compound & system & method & remark & result \\
\hline
amorphous indium zinc oxide with an atomic In:Zn ratio of 5:1 & O atom (bonded to 3 In and 1 Zn at 2.11 to 2.20 Å), sample 4, generated by quenching, no defect introduced & LAK on r2SCAN geometries & such values missed their lab check; a learned potential made the glass & quadrupole coupling C_Q of ¹⁷O 2.01 MHz \\
amorphous indium gallium oxide with an atomic In:Ga ratio of 1:2 & O atom (bonded to 2 In and 2 Ga at 1.92 to 2.27 Å), sample 5, generated by quenching, no defect introduced & r2SCAN with semicore states & such values missed their lab check; a learned potential made the glass; the sign means little, as η is near 1 & quadrupole coupling C_Q of ¹⁷O 1.17 MHz \\
amorphous Ga2O3 & O atom (bonded to 3 Ga at 1.83 to 1.92 Å) (the higher in coupling of 2 such), defect-free, quenched sample 5 & LAK on r2SCAN geometries & such values missed their lab check; a learned potential made the glass & quadrupole coupling C_Q of ¹⁷O 5.82 MHz \\
amorphous gallium zinc oxide with an atomic Ga:Zn ratio of 1:2 & O atom (bonded to 2 Ga and 1 Zn; 2.62 Å from the defect) at interstitial H (charge -1; as H on metal; nearest metals Zn at 1.7 Å, Ga at 1.7 Å, Ga at 2.7 Å, Zn at 2.8 Å and Zn at 3.1 Å) & LAK on r2SCAN geometries & such values missed their lab check; a learned potential made the glass; usually not the lowest form at this charge & quadrupole coupling C_Q of ¹⁷O 5.42 MHz \\
amorphous In-Zn oxide (In:Zn = 1:2) & O atom (bonded to 2 In and 2 Zn; 2.61 Å from the defect) at interstitial H (charge -1; as H on metal; nearest metals Zn at 1.6 Å, Zn at 1.8 Å, Zn at 2.5 Å, In at 2.9 Å and Zn at 3.3 Å) & r2SCAN & such values missed their lab check; a learned potential made the glass; usually not the lowest form at this charge; the sign means little, as η is near 1 & quadrupole coupling C_Q of ¹⁷O 2.57 MHz; field-gradient asymmetry η 0.93 \\
amorphous 2:3:1 indium-gallium-zinc oxide & O atom (bonded to 3 In and 1 Zn; 2.61 Å from the defect) at an O vacancy holding one H (charge +1; as H on metal; the missing O was bonded to 3 In and 1 Ga; nearest metals In at 2.3 Å, In at 2.4 Å, Ga at 2.4 Å, In at 2.5 Å and Ga at 2.8 Å) & LAK on r2SCAN geometries & such values missed their lab check; a learned potential made the glass & quadrupole coupling C_Q of ¹⁷O -3.04 MHz \\
amorphous 2:1:1 indium-gallium-zinc oxide & O atom (bonded to 4 In; 3.51 Å from the defect) at an O vacancy (charge +2; the missing O was bonded to 1 In and 2 Ga; nearest metals Ga at 1.7 Å, Ga at 2.2 Å, In at 2.3 Å, Zn at 3.1 Å and In at 3.3 Å) & HSE06 on r2SCAN geometries & such values missed their lab check; a learned potential made the glass; includes a lasting rearrangement of the glass & quadrupole coupling C_Q of ¹⁷O 2.69 MHz \\
amorphous In-Ga-Zn oxide (In:Ga:Zn = 5:1:6) & O atom (bonded to 2 In and 2 Zn; 2.91 Å from the defect) at an O vacancy (charge +2; the missing O was bonded to 4 Zn; nearest metals Zn at 2.5 Å, Zn at 2.6 Å, Zn at 2.6 Å, Zn at 2.9 Å and Zn at 3.0 Å) & HSE06 on r2SCAN geometries & such values missed their lab check; a learned potential made the glass & quadrupole coupling C_Q of ¹⁷O -1.84 MHz \\